{"formula": "low-density a-InGaZnO4 model with ρ = 4.75 g·cm⁻³", "case": "O atom (bonded to 2 In, 1 Ga and 1 Zn at 1.88 to 2.28 Å), defect-free quenched configuration #7", "xc": "LAK on r2SCAN geometries", "remark": "such values missed their lab check; a learned potential made the glass", "¹⁷O quadrupolar coupling constant C_Q [MHz]": 2.44}